crystal, case, functional, remark, result
the reaction BH3* → BH2* + H* on Mo(110) precovered with 6.2 Br per nm², 1.12 nm² cell, harmonic transition-state theory on rev-vdW-DF2, this method missed its lab check on clean surfaces' barriers, "log10 of the forward rate coefficient in s⁻¹ at 200 °C 12.4; log10 of the forward rate coefficient in s⁻¹ at 300 °C 12.5; log10 of the forward rate coefficient in s⁻¹ at 400 °C 12.6; log10 k_b (s⁻¹ per site, unit coverages) at 300 °C 9.3"
RuOF₄* → RuF₄* + O* on Ru(0001), -, harmonic transition-state theory on r2SCAN+rVV10//rev-vdW-DF2, the same calculation in rev-vdW-DF2 missed its lab check on barriers; the saddle has no imaginary mode on a rigid slab, "log10 of the forward rate coefficient in s⁻¹ at 200 °C 12.5; log10 of the forward rate coefficient in s⁻¹ at 300 °C 12.6; log10 of the forward rate coefficient in s⁻¹ at 400 °C 12.6; log10 k_b (s⁻¹ per site, unit coverages) at 300 °C 4.3; log10 of the reactive sticking coefficient at 300 °C 0.0"